Simulation summary

NbScSi (space group Fmmm) ([001]–[010] shear strain: +0.75%) was studied in r²SCAN, where its density of states within about 0.2 eV of the Fermi level equals 0.467 states/eV per atom, its energy relative to the unstrained cell equals 0.240 meV/atom and its shear stress equals 0.589 GPa.

Within PET-OMat-S (machine-learned potential), Al5InSb6 (space group C222) (+1.2% axial strain in the [100] direction) is found to have an energy relative to the unstrained cell of 0.649 meV/atom and a uniaxial stress, positive in tension of 0.572 GPa.